DFT results

At the TASK level, a Ga DB (N_3 back-bonds) with added O near the Al2SiO5/GaN(0001) interface (distance from interface 1 0.8 Å, within GaN, (0001) Ga-face in contact with Al2SiO5) (remark: one site in one model; shallow levels aren't counted; a lower structure may be missing; the passivant also bonds to other atoms; includes a wider rearrangement of the stack) shows a stable charge from the valence band maximum to the conduction band minimum of GaN of -1 e.